DFT results

r²SCAN predicts that Ag$_{3}$Pd$_{3}$IrO$_{8}$ (C2/m, monoclinic) has a DOS at the Fermi level (SOC included) of 0.19 per eV per atom.